Calculated properties

Q: What does r²SCAN+rVV10 give for AgZn2InS4 (P-3m1)?
A: The magnetization M is 0.00 Bohr magnetons per atom.

Task: estimate the r²SCAN+rVV10 result for BiInTe2 (R-3m).
Answer: calculated density 7.33 g/cm3, energy relative to competing phases 44 meV/atom, E_coh 2.84 eV atom⁻¹ and Fermi-level density of states 0.03 per eV per atom

Q: What does PBEsol+DMFT at 600 K with a fixed double counting, paramagnetic give for MnRu3 (P63/mmc) (double counting: fixed, bands: pbesol, kelvin: 600)?
A: The PM-state E_gap (DMFT) is 0.0 eV, the m*/m_band (DMFT) is 1.58, the Sommerfeld coefficient γ per formula unit from DMFT is 15.6 mJ/(mol K²), the maximum persistent local moment μ_loc (one Cartesian component, paramagnetic DMFT) is 0.98 Bohr magnetons and the largest instantaneous local magnetic moment along one axis from DMFT is 2.42 Bohr magnetons.

Task: estimate the r²SCAN+DMFT at 600 K with a fixed double counting, paramagnetic result for Y3FeNi (C2/m) (double counting: fixed, bands: r2scan, kelvin: 600).
Answer: PM-state E_gap (DMFT) 0.0 eV, maximum persistent local moment μ_loc (one Cartesian component, paramagnetic DMFT) 1.01 Bohr magnetons and largest instantaneous local magnetic moment along one axis from DMFT 2.02 Bohr magnetons

Task: estimate the r2SCAN result for BaY3Si2 (P-1).
Answer: calculated VBM–CBM gap 0.00 eV

Task: estimate the r²SCAN+rVV10 result for B6As (Pmna).
Answer: magnetization M 0.00 Bohr magnetons per atom

Task: estimate the r²SCAN+U+rVV10 result for CoSnF4 (P21/c).
Answer: V/N 13.9 A^3/atom

Q: What does r²SCAN+rVV10 give for Sc2VTe5 (P-1)?
A: The V/N is 29.0 A^3/atom.

Task: estimate the r2SCAN result for Ti2NbAl (Fm-3m).
Answer: heat of formation -0.25 eV atom⁻¹

Task: estimate the r2SCAN result for zinc oxide (P6_222).
Answer: calculated VBM–CBM gap 0.91 eV
Experimentally, ZnO (phase not stated) has a band gap of 3.2 eV (near room temperature).

Task: estimate the r2SCAN result for CaMo3P (P4/nmm).
Answer: V/N 17.7 A^3/atom

Task: estimate the r²SCAN+U result for Cu4VO4 (C2/m).
Answer: calculated VBM–CBM gap 0.50 eV

Task: estimate the r²SCAN+U result for Cs4Cu4MgCoAlF24 (P2/m).
Answer: V/N 15.2 A^3/atom

Task: estimate the r2SCAN result for CuGe2O5 (P2_1/m).
Answer: calculated VBM–CBM gap 0.51 eV

Q: What does PBEsol+DMFT at 600 K with U = 8.4 eV and a fixed double counting, paramagnetic give for LiNi8Si2 (Immm) (u: 8.4, double counting: fixed, bands: pbesol, kelvin: 600)?
A: The PM-state E_gap (DMFT) is 0.0 eV, the m*/m_band (DMFT) is 1.53, the Sommerfeld coefficient γ per formula unit from DMFT is 25.9 mJ/(mol K²), the maximum persistent local moment μ_loc (one Cartesian component, paramagnetic DMFT) is 0.15 Bohr magnetons and the largest instantaneous local magnetic moment along one axis from DMFT is 1.00 Bohr magnetons.

Task: estimate the r²SCAN+rVV10 result for AgHg2InTe4 (I-4).
Answer: heat of formation -0.24 eV atom⁻¹